{"compound": "BaSe", "space_group": "Fm-3m", "system": "keeping the BaS lattice", "method": "MACE-MPA-0+D3(BJ) (machine-learned potential)", "bulk modulus [GPa]": 60, "experimental value": "unstrained BaSe (NaCl type, Fm-3m): bulk modulus = 36 GPa (mean cation polyhedral modulus, equals crystal's by symmetry)"}
{"compound": "PdCo2Si6", "space_group": "P-3m1", "method": "MACE-MPA-0 (machine-learned potential)", "bulk modulus [GPa]": 175}
{"compound": "HfWMoC2", "space_group": "R3m", "method": "PET-OMat-S (machine-learned potential)", "bulk modulus [GPa]": 229}
{"compound": "RuCoNi2Si8", "space_group": "Cmmm", "method": "PET-OMat-S (machine-learned potential)", "bulk modulus [GPa]": 160}
{"compound": "LiZnP", "space_group": "F-43m", "method": "PBEsol+D3", "bulk modulus [GPa]": 71}
{"compound": "Li2MgPb", "space_group": "Fm-3m", "method": "MACE-MPA-0 (machine-learned potential)", "bulk modulus [GPa]": 22}
{"compound": "rock salt TiN", "space_group": "Fm-3m", "method": "revPBE", "bulk modulus [GPa]": 267, "experimental value": "bulk modulus = 318 GPa (rock-salt)"}
{"compound": "MnSi2", "space_group": "Fm-3m", "method": "GGA-PBE", "bulk modulus [GPa]": 120}
{"compound": "HgZn3S3Se", "space_group": "P3m1", "method": "Stillinger-Weber (force field)", "bulk modulus [GPa]": 82}
{"compound": "Al3AsSb2", "space_group": "I-4m2", "method": "PET-OMat-S (machine-learned potential)", "bulk modulus [GPa]": 54}
{"compound": "Al5P2As3", "space_group": "R3m", "method": "GFN1-xTB (tight binding)", "bulk modulus [GPa]": 68}
{"compound": "In8P3As5", "space_group": "Pm", "system": "ordered, space group Pm, 46% unlike pairs", "method": "SevenNet-0 (machine-learned potential)", "bulk modulus [GPa]": 47}
{"compound": "PbSi4CGe4", "space_group": "R3m", "method": "PET-MAD-S 1.6 (machine-learned potential)", "bulk modulus [GPa]": 49}
{"compound": "CuSe", "space_group": "F-43m", "method": "SevenNet-0 (machine-learned potential)", "bulk modulus [GPa]": 72}
{"compound": "Ge2HfZrO6", "space_group": "P4/mmm", "method": "SevenNet-0 (machine-learned potential)", "bulk modulus [GPa]": 169}
{"compound": "zinc blende BP", "method": "PET-OMAD-S (machine-learned potential)", "bulk modulus [GPa]": 160, "experimental value": "bulk modulus = 175 GPa (polycrystal, 298 K)"}
{"compound": "CdZn3O4", "space_group": "R3m", "method": "MACE-MPA-0+D3(BJ) (machine-learned potential)", "bulk modulus [GPa]": 120}
{"compound": "InBP2", "space_group": "P-4m2", "method": "PET-MAD-S 1.6 (machine-learned potential)", "bulk modulus [GPa]": 105}
{"compound": "rutile-type ZrO2", "method": "r2SCAN meta-GGA", "bulk modulus [GPa]": 213, "experimental value": "ZrO2 (phase not stated): bulk modulus = 212 GPa"}
{"compound": "SnSiO4", "space_group": "F-43m", "method": "SevenNet-0 (machine-learned potential)", "bulk modulus [GPa]": 102}
{"compound": "TaMo5", "space_group": "P2/m", "method": "EAM (force field)", "bulk modulus [GPa]": 255}
{"compound": "Y2AlN3", "space_group": "Immm", "method": "GGA-PBEsol", "bulk modulus [GPa]": 180}
{"compound": "NiZn2O3", "space_group": "Cm", "method": "rigid-ion Morse (force field)", "remark": "not the ground state", "bulk modulus [GPa]": 149}
{"compound": "SnGeSe4", "space_group": "P-3m1", "method": "DFT-LDA", "bulk modulus [GPa]": 41}